Computed values

compound  space group  case  functional  remark  lowest optical phonon at the zone centre (negative if imaginary) [cm⁻¹]
Ga3AlN4  P-43m  -  DFT-PBEsol  -  189.1
In6As5Sb  P3m1  -  PET-OMat-S (machine-learned potential)  -  24.97
Ir3Cu5  Cmm2  -  PET-OMat-S (machine-learned potential)  -  59.54
Ag4FCl3  P4/mmm  -  DFT-PBEsol  -  13.70
In2SbI  P6_3mc  -  PBE+D3(BJ)  -  12.10
hexagonal WSi2  P6_222  +2% biaxial strain in the (11-20) plane, other dimensions held  PET-MAD-S 1.6 (machine-learned potential)  -  140.5
CdCl2  R-3m  +4.5% shear strain between [0001] and [1-100]  PBE+D3(BJ)  -  123.6
GeSi3  Imm2  -  DFT-r2SCAN  -  80.47
WMoO6  P4mm  -2.4% biaxial strain in the (001) plane  DFT-PBE  -  -904.0
AuIn2Sb2  P-1  -  PET-OMAD-S (machine-learned potential)  -  32.33
Li2ZnOSe  P4/mmm  +2.4% uniaxial strain along [100], other dimensions held  DFT-PBE  -  -53.78
FeIr6Co  P4/mmm  -  MACE-MPA-0 (machine-learned potential)  not the ground state  93.33